DFT results

Crystal; Symmetry; Theory; Average volume per atom [Å³/atom]
NiSnSb2; #160; DFT-PBEsol; 28
Cs2MgAsI; #9; DFT (LDA); 40